Task: estimate the r2SCAN+SOC result for the (100) Ag3AlLa surface (I4mm) (8.6 Å thick layer) (remark: doubtful: it includes the strain energy of another functional's geometry).
Answer: surface formation energy 0.97 J/m^2